First-principles data

In3GaSb4 in I-42m, (110) surface by r2SCAN+rVV10 → γ<sub>surf</sub> 0.58 J/m2
InS in P63/mmc by r2SCAN+rVV10 → shear modulus 17 GPa, E 44 GPa
ZnGa<sub>2</sub>GeN<sub>4</sub> in Pmn2<sub>1</sub>, face: (0 1 0) by a search for surface states (r2SCAN) (remark: may differ on a face or cut of like energy) → theoretical part of the energy gap E<sub>g</sub> taken up by surface states 0.46 eV, theoretical in-gap extent of occupied surface states above the bulk VBM 0.29 eV, theoretical extension of empty surface states into the gap from the conduction band edge 0.17 eV
Sr<sub>3</sub>In<sub>2</sub>O<sub>6</sub> in I4/mmm by DFT-r2SCAN → CBM effective mass 0.35 mₑ
TiTc (211) in Pm-3m by DFT-r2SCAN → E<sub>vac</sub> − E<sub>F</sub> 3.97 eV
LiNbO3-type manganese metatitanate, start: HSE06 by DFT (HSE06) → bandgap of the HSE06 calculation used as input to G0W0 3.33 eV
Cs<sub>2</sub>TeO<sub>2</sub>F<sub>4</sub> in C2/m by DFT-HSE06 → theoretical lowest direct bandgap 5.21 eV
K4MgBr6 in R-3c by DFT-r2SCAN → E<sub>f</sub> -1.92 eV per atom
1:2 ordered perovskite barium magnesium niobium oxide by DFT-HSE06 → theoretical band gap 4.28 eV
Cu<sub>2</sub>BeSiSe<sub>4</sub> in I-4 by DFT-r2SCAN → lowest antisite pair formation energy 0.50 eV
BiWSbO6 in C2 by DFT-r2SCAN → volume per atom 14.1 Å^3/atom
ordered SrHf<sub>0.75</sub>Ti<sub>0.25</sub>O<sub>3</sub> in P-1 by the study of doping limits (r2SCAN, against HSE06's band edges) → lowest Fermi level attainable by p-type doping, referenced to the VBM 1.27 eV
Tl2Cu2SnTe4 in Fmm2, (010) surface by r2SCAN+rVV10 (remark: may be polar) → γ<sub>surf</sub> 0.47 J/m2
TaNb<sub>6</sub>In in Pm-3 by DFT-r2SCAN → density 9.58 g cm⁻³, energy relative to the most stable decomposition products -17 meV per atom, cohesive energy per atom 6.16 eV per atom, total density of states (TDOS) at E<sub>F</sub> 0.73 per eV per atom
Na<sub>2</sub>Mg<sub>5</sub>InSn<sub>2</sub> (001) in I4/mmm by DFT-r2SCAN → γ<sub>surf</sub> 0.22 J/m2
SrCo<sub>2</sub>F<sub>6</sub> (10-11) in P-31m by r2SCAN+rVV10 (remark: about 0.9 eV more on a face of like energy) → electron affinity χ from a semilocal functional 3.45 eV, depth of the valence band maximum below the vacuum level in semilocal DFT 5.28 eV